Computed values

HfO2 (Pca21), Zr on Hf's site next to a vacancy of O, charge -1, spin 1/2, on the O site with 4 Hf at a mean 2.18 Å, about C1 symmetry, nucleus: Hf with 6 O at 2.05 to 2.22 Å, 3.22 Å from the atom with the most spin by DFT-HSE06 (remark: hardly checked against measurements for such a metal; the electron may be partly the host's own; the orbital term is left out, and may be large; the isotropic part lacks core polarization) => isotropic component of the ¹⁷⁷Hf hyperfine tensor 1.26 MHz, ¹⁷⁷Hf anisotropic hyperfine parameter b (A∥ = a + 2b) 4.40 MHz
fluorinated rutile SnO₂(110) slab with 9.3 surface F per nm², reaction Sn* + 4 F* + SiI4(g) → Sn vacancy + SnF3I(g) + SiFI3(g) at a top Sn atom (originally bonded to 5 O and 1 F), 1.29 nm² cell by ωB97M-V//r2SCAN+rVV10 (remark: r2SCAN+rVV10 missed its lab check on which materials etch; sensitive to the slab's thickness) => energy of the overall reaction per atom removed 4.65 eV